Relaxed structures from a DFT study of Pt on Al's site in In3AlAs4 (P-43m)

They can include metastable forms and reference structures, such as a clean host or a free molecule. Learned potentials proposed many of the starting structures, and made any amorphous part.

A periodic cell (Al5As24In18Pt, charge +2, net moment 1 μB), relaxed in DD-RSH-CAM:
48
Lattice="-5.9727 -5.9727 5.9727 -5.9727 5.9727 5.9727 -5.9727 0 -11.9455" pbc="T T T"
As -10.546 -1.446 -7.369
As -7.403 1.445 -7.395
In -8.93 -2.989 -6.018
Al -11.945 0.027 -5.97
Al -5.982 0.009 -5.953
In -8.932 3.016 -5.938
As -10.543 -4.626 -4.617
As -13.342 -1.446 -4.574
As -10.51 1.46 -4.556
As -7.422 -1.431 -4.546
As -4.535 1.444 -4.537
In -14.846 0.047 -3.061
In -11.962 -3.011 -3.006
In -5.976 -2.98 -2.998
In -8.953 0.02 -2.986
In -3.024 -0.049 -3
In -11.894 3.048 -3.015
As -10.504 -1.446 -1.462
As -13.343 1.461 -1.469
As -4.584 -1.409 -1.414
As -16.431 -1.313 -1.428
As -7.395 1.435 -1.422
As -10.515 4.573 -1.411
In -8.958 -2.977 0
Al -11.919 0.014 -0.034
Al -5.997 0.013 0.038
In -8.957 2.982 0
As -13.329 -1.409 1.417
As -1.488 -1.308 1.438
As -10.516 1.434 1.426
As -7.398 4.574 1.415
As -7.409 -1.449 1.466
As -4.573 1.461 1.469
In -11.934 -2.981 2.999
In -5.946 -3.01 3.004
In -14.888 -0.053 3.003
In -8.959 0.02 2.989
In -6.016 3.046 3.011
In -3.066 0.054 3.064
As -10.495 -1.426 4.547
As -13.379 1.446 4.536
As -7.374 -4.623 4.625
As -7.401 1.46 4.557
In -8.974 3.019 5.94
In -8.985 -2.989 6.015
Al -11.933 0.011 5.956
Pt -5.973 5.901 5.974
As -10.507 1.442 7.401

A periodic cell (Al5As24In18Pt, charge +1), relaxed in DD-RSH-CAM:
48
Lattice="-5.9727 -5.9727 5.9727 -5.9727 5.9727 5.9727 -5.9727 0 -11.9455" pbc="T T T"
As -7.42 1.438 -7.392
In -8.957 -3.038 -6.015
Al -5.988 0.007 -5.957
In -8.94 3.043 -5.972
As -10.573 -4.68 -4.66
As -7.442 -1.445 -4.564
As -10.519 1.491 -4.561
As -4.533 1.436 -4.53
In -14.787 0.025 -3.12
In -11.958 -3.066 -3.039
In -5.987 -2.978 -3.003
In -8.971 0.02 -3.004
In -3.01 -0.045 -2.98
In -11.935 3.091 -3.039
As -10.521 -1.464 -1.484
As -16.342 -1.266 -1.504
As -13.332 1.465 -1.493
As -4.592 -1.414 -1.418
As -7.401 1.424 -1.428
As -10.518 4.567 -1.413
In -8.962 -2.973 -0.001
Al -11.924 0.013 -0.045
Al -5.999 0.007 0.044
In -8.958 2.98 -0.002
As -13.329 -1.411 1.416
As -10.515 1.425 1.427
As -7.402 4.571 1.415
As -7.4 -1.469 1.485
As -1.57 -1.248 1.499
As -4.593 1.462 1.487
In -5.959 -3.066 3.037
In -11.933 -2.976 3
In -14.911 -0.048 2.98
In -8.949 0.019 3.003
In -5.987 3.084 3.03
In -3.129 0.034 3.115
As -13.392 1.438 4.527
As -4.61 -1.466 4.609
As -10.484 -1.438 4.563
As -7.402 1.491 4.561
As -7.355 -4.675 4.665
In -8.97 -3.035 6.007
Al -11.935 0.013 5.957
Al -5.974 0.045 5.972
In -8.972 3.051 5.973
Pt -5.968 5.749 5.962
As -7.336 -1.47 7.331
As -10.495 1.438 7.395

A periodic cell (Al5As24In18Pt, net moment 1 μB), relaxed in DD-RSH-CAM:
48
Lattice="-5.9727 -5.9727 5.9727 -5.9727 5.9727 5.9727 -5.9727 0 -11.9455" pbc="T T T"
As -7.443 1.452 -7.388
In -8.986 -3.081 -5.978
Al -6.007 0.008 -5.977
In -8.965 3.083 -5.99
As -10.549 -4.714 -4.587
As -7.448 -1.449 -4.575
As -4.564 1.445 -4.561
As -10.527 1.505 -4.565
In -14.783 0.011 -3.125
In -11.929 -3.079 -3.029
In -5.99 -2.973 -3.003
In -8.982 0.022 -3.022
In -3.027 -0.01 -3.022
In -11.955 3.094 -3.021
As -10.526 -1.448 -1.476
As -16.367 -1.258 -1.533
As -13.335 1.453 -1.478
As -4.579 -1.407 -1.438
As -7.407 1.421 -1.441
As -10.511 4.565 -1.407
In -8.963 -2.963 -0.001
Al -11.928 0.01 -0.025
Al -5.995 0.004 0.026
In -8.959 2.975 -0.002
As -13.341 -1.406 1.436
As -10.51 1.423 1.44
As -7.408 4.566 1.407
As -7.398 -1.453 1.477
As -1.55 -1.244 1.531
As -4.589 1.452 1.47
In -5.987 -3.08 3.027
In -11.929 -2.971 3.001
In -14.894 -0.011 3.02
In -8.939 0.022 3.021
In -5.964 3.089 3.012
In -3.137 0.02 3.12
As -7.375 -4.713 4.588
As -4.619 -1.493 4.617
As -10.475 -1.444 4.575
As -13.36 1.447 4.56
As -7.393 1.506 4.563
In -8.936 -3.078 5.97
Al -11.916 0.013 5.977
Al -5.974 0.039 5.972
In -8.948 3.089 5.989
Pt -5.971 5.761 5.968
As -7.326 -1.496 7.325
As -10.473 1.454 7.389

A periodic cell (Al5As24In18Pt, charge -1), relaxed in DD-RSH-CAM:
48
Lattice="-5.9727 -5.9727 5.9727 -5.9727 5.9727 5.9727 -5.9727 0 -11.9455" pbc="T T T"
As -7.433 -1.212 -10.481
As -7.488 1.46 -7.406
In -8.987 -3.117 -5.96
Al -6.034 0.019 -6.017
In -8.988 3.121 -6.007
As -7.444 -1.448 -4.59
As -10.532 1.512 -4.578
As -4.6 1.469 -4.625
As -10.445 -4.73 -4.473
In -14.795 -0.052 -3.084
In -3.075 -0.002 -3.123
In -11.905 -3.1 -3.021
In -5.979 -2.96 -3.007
In -8.982 0.03 -3.048
In -11.967 3.11 -3.032
As -10.522 -1.427 -1.483
As -4.557 -1.397 -1.461
As -13.324 1.446 -1.489
As -7.399 1.421 -1.465
As -10.503 4.559 -1.402
In -8.954 -2.933 -0.01
Al -11.923 0.018 -0.018
Al -5.979 0.013 0.004
In -8.95 2.962 -0.012
As -13.34 -1.398 1.444
As -10.496 1.423 1.448
As -7.395 4.557 1.383
As -7.378 -1.434 1.467
As -4.577 1.445 1.467
In -5.99 -3.105 3.003
In -11.915 -2.961 2.989
In -8.913 0.031 3.027
In -5.931 3.108 3.01
In -14.821 -0.001 3.104
In -3.108 -0.04 3.07
As -7.46 -4.729 4.46
As -4.608 -1.523 4.605
As -10.459 -1.439 4.57
As -13.302 1.475 4.607
As -7.367 1.514 4.562
In -8.919 -3.112 5.933
Pt -5.965 -5.917 5.965
Al -11.87 0.025 5.999
Al -5.966 0.016 5.966
In -8.907 3.124 5.991
As -7.322 -1.525 7.323
As -10.408 1.459 7.39
As -10.471 -1.22 10.471

A periodic cell (Al5As24In18Pt, charge -2, net moment 1 μB), relaxed in DD-RSH-CAM:
48
Lattice="-5.9727 -5.9727 5.9727 -5.9727 5.9727 5.9727 -5.9727 0 -11.9455" pbc="T T T"
As -7.391 -1.317 -10.521
As -7.431 1.427 -7.434
Al -5.99 0.016 -6.02
In -8.967 3.048 -6.045
In -8.984 -3.054 -5.932
As -13.318 -1.484 -4.598
As -7.406 -1.416 -4.571
As -10.524 1.488 -4.57
As -4.574 1.465 -4.605
As -10.494 -4.644 -4.523
In -3.01 0.049 -3.054
In -11.887 -3.045 -3.016
In -5.972 -2.953 -2.985
In -14.864 -0.076 -3.029
In -8.973 0.033 -3.03
In -12.001 3.042 -3.012
As -4.523 -1.407 -1.451
As -7.393 1.439 -1.458
As -10.525 -1.393 -1.448
As -13.367 1.426 -1.445
As -10.504 4.546 -1.434
In -8.956 -2.927 -0.007
Al -11.947 0.022 0.007
Al -5.956 0.016 -0.021
In -8.95 2.987 -0.008
As -13.378 -1.407 1.433
As -7.379 -1.4 1.435
As -10.507 1.442 1.445
As -4.532 1.42 1.423
As -7.394 4.544 1.42
In -11.931 -2.951 2.971
In -6.01 -3.048 2.999
In -3.032 -0.076 3.007
In -14.888 0.048 3.036
In -8.926 0.033 3.014
In -5.893 3.037 2.988
As -7.411 -4.642 4.51
As -4.582 -1.48 4.579
As -10.5 -1.409 4.555
As -13.333 1.468 4.593
As -7.374 1.489 4.551
In -8.922 -3.049 5.909
Pt -5.957 -5.957 5.955
Al -11.915 0.022 6.005
Al -5.965 0.008 5.965
In -8.925 3.055 6.023
As -10.464 1.432 7.414
As -10.499 -1.329 10.497

A periodic cell (Al5As24In18Pt, charge -3), relaxed in DD-RSH-CAM:
48
Lattice="-5.9727 -5.9727 5.9727 -5.9727 5.9727 5.9727 -5.9727 0 -11.9455" pbc="T T T"
As -7.378 1.398 -7.469
In -8.956 2.975 -6.085
Al -5.946 0.022 -6.025
In -8.98 -2.985 -5.903
As -10.539 -4.568 -4.58
As -13.345 -1.439 -4.57
As -7.364 -1.38 -4.552
As -10.519 1.465 -4.557
As -4.541 1.457 -4.578
As -13.307 4.576 -4.608
In -11.868 -2.991 -3.019
In -5.967 -2.946 -2.964
In -14.938 -0.099 -2.961
In -8.969 0.032 -3.012
In -2.946 0.077 -2.984
In -12.05 2.981 -2.999
As -7.389 1.453 -1.453
As -10.512 4.528 -1.464
As -10.529 -1.367 -1.411
As -4.49 -1.425 -1.434
As -13.411 1.408 -1.395
In -8.955 -2.925 -0.004
Al -11.974 0.023 0.033
Al -5.932 0.022 -0.045
In -8.954 3.005 -0.007
As -13.414 -1.427 1.419
As -7.378 -1.366 1.4
As -4.485 1.405 1.376
As -10.52 1.456 1.443
As -7.392 4.525 1.451
In -2.957 -0.11 2.932
In -6.028 -2.989 2.998
In -11.943 -2.947 2.956
In -8.938 0.033 2.999
In -14.955 0.078 2.968
In -5.854 2.973 2.975
As -10.539 -1.381 4.541
As -7.382 1.464 4.541
As -7.353 -4.569 4.558
As -4.55 -1.436 4.55
As -13.367 1.456 4.573
As -4.573 4.562 4.57
In -8.915 -2.988 5.881
Al -11.958 0.021 6.012
Al -5.962 -0.001 5.963
In -8.937 2.982 6.067
As -10.521 1.404 7.445
Pt -11.919 0.013 11.921

A periodic cell (Al5As24In18Pt, charge +1, net moment 2 μB), relaxed in DD-RSH-CAM:
48
Lattice="-5.9727 -5.9727 5.9727 -5.9727 5.9727 5.9727 -5.9727 0 -11.9455" pbc="T T T"
As -7.438 1.449 -7.396
In -8.959 -3.036 -5.991
Al -6.006 0.003 -5.977
In -8.965 3.046 -5.959
As -7.432 -1.446 -4.557
As -4.571 1.448 -4.572
As -10.52 1.464 -4.561
As -10.503 -4.655 -4.53
In -14.859 0.013 -3.051
In -3.054 -0.029 -3.052
In -11.946 -3.031 -2.996
In -5.98 -2.983 -3
In -8.964 0.015 -3.007
In -11.912 3.043 -3.002
As -10.51 -1.44 -1.462
As -13.349 1.443 -1.464
As -4.574 -1.412 -1.435
As -7.403 1.424 -1.437
As -10.511 4.562 -1.407
In -8.961 -2.974 -0.003
Al -11.925 0.004 -0.019
Al -5.995 0.001 0.019
Pt -0.005 -0.002 0.003
In -8.96 2.968 -0.003
As -13.345 -1.414 1.432
As -1.45 -1.316 1.448
As -10.512 1.425 1.436
As -7.408 4.562 1.405
As -7.41 -1.445 1.46
As -4.575 1.444 1.461
In -11.937 -2.983 2.997
In -5.971 -3.033 2.993
In -14.864 -0.032 3.046
In -8.954 0.013 3.003
In -3.062 0.019 3.048
In -6.005 3.043 2.997
As -7.421 -4.654 4.532
As -4.578 -1.475 4.574
As -10.489 -1.442 4.555
As -13.351 1.449 4.566
As -7.398 1.463 4.558
In -8.962 -3.036 5.984
Al -11.915 0.006 5.973
Al -5.975 0.011 5.973
In -8.951 3.048 5.953
As -7.371 -1.475 7.37
As -10.48 1.448 7.397
As -10.505 -1.316 10.505

A periodic cell (Al5As24In18Pt, charge -1, net moment 2 μB), relaxed in DD-RSH-CAM with forces of up to 0.11 eV/Å left:
48
Lattice="-5.9727 -5.9727 5.9727 -5.9727 5.9727 5.9727 -5.9727 0 -11.9455" pbc="T T T"
As -7.398 1.424 -7.417
In -8.981 -3.023 -5.955
Al -5.97 0.009 -5.981
In -8.943 3.013 -6.015
As -10.569 -4.622 -4.613
As -7.416 -1.419 -4.558
As -10.523 1.482 -4.557
As -4.537 1.442 -4.543
In -11.918 -3.029 -3.028
In -5.983 -2.966 -2.988
In -14.862 -0.021 -3.047
In -8.975 0.027 -3.008
In -2.974 0.023 -2.966
In -11.981 3.035 -3.002
As -16.405 -1.375 -1.489
As -10.525 -1.422 -1.45
As -4.552 -1.419 -1.431
As -13.371 1.438 -1.441
As -7.4 1.435 -1.437
As -10.509 4.552 -1.432
In -8.962 -2.957 -0.001
Al -11.949 0.01 -0.007
Al -5.975 0.006 0.007
In -8.959 2.99 -0.002
As -13.369 -1.42 1.429
As -10.519 1.436 1.435
As -4.55 1.434 1.437
As -7.41 4.552 1.432
As -7.398 -1.426 1.452
As -1.507 -1.363 1.481
In -11.936 -2.965 2.987
In -5.999 -3.03 3.026
In -14.947 0.022 2.964
In -8.947 0.028 3.007
In -3.056 -0.021 3.043
In -5.938 3.03 2.995
As -13.386 1.443 4.542
As -7.356 -4.619 4.613
As -10.507 -1.415 4.558
As -4.586 -1.449 4.586
As -7.397 1.481 4.557
In -8.943 -3.02 5.95
Al -11.953 0.013 5.981
Al -5.974 0.024 5.973
In -8.972 3.018 6.013
Pt -5.968 5.797 5.962
As -7.361 -1.451 7.358
As -10.519 1.426 7.416

A periodic cell (Al5As24In18Pt, net moment 3 μB), relaxed in DD-RSH-CAM:
48
Lattice="-5.9727 -5.9727 5.9727 -5.9727 5.9727 5.9727 -5.9727 0 -11.9455" pbc="T T T"
As -7.398 1.43 -7.414
In -8.96 -2.981 -5.973
Al -5.971 0.006 -5.976
In -8.962 2.985 -5.981
As -10.533 -4.557 -4.56
As -7.402 -1.421 -4.544
As -10.515 1.433 -4.545
As -4.539 1.438 -4.547
In -11.943 -2.981 -2.991
In -5.974 -2.978 -2.985
In -8.956 0.008 -2.987
In -2.986 0.002 -2.987
In -11.945 2.985 -2.987
As -10.516 -1.418 -1.428
As -4.542 -1.426 -1.427
As -13.386 1.431 -1.428
As -7.397 1.437 -1.432
As -10.517 4.548 -1.432
In -8.96 -2.977 -0.004
Al -11.953 0.006 0.002
Al -5.97 0.007 -0.002
Pt -0.005 -0.002 0.005
In -8.961 2.986 -0.003
As -13.377 -1.429 1.426
As -7.404 -1.42 1.426
As -10.522 1.436 1.43
As -4.534 1.432 1.428
As -7.404 4.546 1.429
In -11.944 -2.98 2.982
In -5.975 -2.98 2.986
In -14.932 0.001 2.982
In -8.963 0.007 2.983
In -2.986 -0.009 2.984
In -5.973 2.987 2.985
As -10.518 -1.421 4.54
As -4.548 -1.429 4.547
As -13.379 1.437 4.543
As -7.404 1.433 4.541
As -7.383 -4.557 4.556
As -4.563 4.562 4.562
In -8.957 -2.983 5.966
Al -11.95 0.004 5.975
Al -5.975 0.002 5.973
In -8.96 2.983 5.975
As -7.402 -1.429 7.399
As -10.523 1.429 7.412
As -7.392 4.552 7.389
In -8.962 -0.006 8.959

A periodic cell (Al5As24In18Pt, atomic moments summing to 0.6 μB), relaxed in r2SCAN+rVV10:
48
Lattice="-5.9727 -5.9727 5.9727 -5.9727 5.9727 5.9727 -5.9727 0 -11.9455" pbc="T T T"
As -7.481 1.45 -7.405
Pt -11.948 -5.783 -5.966
In -8.97 -3.076 -5.963
Al -6.038 -0.001 -6.007
In -8.998 3.073 -5.97
As -13.344 -1.508 -4.572
As -7.431 -1.458 -4.561
As -10.531 1.462 -4.567
As -4.617 1.452 -4.619
As -10.415 -4.695 -4.441
In -3.101 -0.029 -3.119
In -11.926 -3.071 -2.999
In -14.87 -0.031 -3.018
In -8.973 0 -3.018
In -5.967 2.984 -2.979
In -11.932 3.063 -3.028
As -10.518 -1.442 -1.46
As -13.341 1.444 -1.474
As -4.562 -1.415 -1.444
As -7.405 1.401 -1.444
As -10.51 4.545 -1.402
In -8.96 -2.969 -0.001
Al -11.936 0.001 -0.016
Al -5.983 -0.001 0.018
In -8.958 2.946 -0.002
As -13.353 -1.416 1.444
As -1.394 -1.282 1.394
As -10.508 1.403 1.445
As -7.404 4.544 1.401
As -7.399 -1.448 1.46
As -4.575 1.443 1.471
In -5.986 -3.074 2.998
In -8.941 0 3.015
In -3.048 -0.028 3.017
In -11.946 2.984 2.977
In -5.98 3.062 3.023
In -14.812 -0.028 3.117
As -7.502 -4.696 4.445
As -10.486 -1.454 4.559
As -4.574 -1.509 4.573
As -13.3 1.456 4.618
As -7.384 1.461 4.565
In -8.947 -3.075 5.957
Al -11.881 0.001 6.004
Al -5.973 -0.013 5.974
In -8.915 3.072 5.965
As -10.434 1.449 7.404
As -10.556 -1.279 10.557
